DFT results

With r²SCAN + dilute-defect thermodynamics with r²SCAN vibrations, we obtain for a Mo vacancy (V(Mo)) in tetragonal molybdenum disilicide in I4/mmm (remark: this method missed its lab check on diffusion in compounds; may not be converged with the cell's size) a lg cd at thermal equilibrium, 400 °C, stoichiometric material, cd per lattice site of -17.3, a lg cd at thermal equilibrium, 400 °C, +0.2 at.% Mo off stoichiometry, cd per lattice site of -39.0 and a lg cd at thermal equilibrium, 400 °C, +0.2 at.% Si off stoichiometry, cd per lattice site of -2.5.
With r²SCAN + dilute-defect thermodynamics with r²SCAN vibrations, we obtain for a native Si interstitial (Si(i)) in tetragonal tungsten disilicide in I4/mmm (in an open site, not as a dumbbell, lowest such form found) (remark: not checked against measurements; may not be converged with the cell's size) a lg cd at thermal equilibrium, 400 °C, stoichiometric material, cd per lattice site of -41.3, a lg cd at thermal equilibrium, 400 °C, +0.2 at.% Si off stoichiometry, cd per lattice site of -35.2 and a lg cd at thermal equilibrium, 400 °C, +0.2 at.% W off stoichiometry, cd per lattice site of -52.0.
With PBEsol + dilute-defect thermodynamics with r²SCAN vibrations, we obtain for a native Ti interstitial (Ti(i)) in tetragonal titanium trialuminide in I4/mmm (Ti-Al dumbbell on Al's site, oriented about ⟨001⟩, D022 structure) (remark: not checked against measurements) a lg cd at thermal equilibrium, 400 °C, stoichiometric material, cd per lattice site of -32.5, a lg cd at thermal equilibrium, 400 °C, +0.2 at.% Al off stoichiometry, cd per lattice site of -37.5 and a lg cd at thermal equilibrium, 400 °C, +0.2 at.% Ti off stoichiometry, cd per lattice site of -27.6.